Computed values

| Compound | Symmetry | Case | Functional | Result |
|---|---|---|---|---|
| trigonal GaAlP$_2$ | P3m1, No. 156 | (11-20) surface plane, 9.7 Å thin film | LAK | electron affinity 3.71 eV |
| MgZrSb2 | R-3m | Sn substituting for Sb, 1 in 14 | PET-OMAD-S (machine-learned potential) | substitution energy 0.88 eV |